DFT results

Formula  Space group  System  Method  Thermoelectric power at 300 K and a carrier density of 1e+18 cm⁻³ [uV/K]  Thermoelectric power at 300 K and a carrier density of 1e+19 cm⁻³ [uV/K]  Thermoelectric power at 300 K and a carrier density of 1e+20 cm⁻³ [uV/K]  Thermoelectric power at 300 K and a carrier density of 1e+21 cm⁻³ [uV/K]
pyrochlore Y2Ti2O7  Fd-3m  conduction electrons  r²SCAN+SOC  -563  -366  -188  -100